Ga3 N3 Sc4 Ti2 in C2/c by r2SCAN -> states at the Fermi level 0.47 per eV per atom
Ag3 Ca2 Mg5 in Cmc2₁ by r2SCAN -> volume 23 Å³/atom
YRhSi3 in Cmmm by r2SCAN -> electrons per atom (filled shells, Y 4d) 2.1, band centre from the Fermi level (filled shells, Y 4d) -2.61 eV, electrons per atom (filled shells, Rh 4d) 8.4, band centre from the Fermi level (filled shells, Rh 4d) -3.46 eV, electrons per atom (filled shells, Si 3p) 2.8, band centre from the Fermi level (filled shells, Si 3p) -3.59 eV
Ca2MnAs2 in Cmc21 by r2SCAN -> shear modulus 30.6 GPa, Young's modulus 76.5 GPa, Poisson ratio 0.25, density 3.87 g/cm³, hydrostatic bulk modulus 50.1 GPa, universal anisotropy index 0.31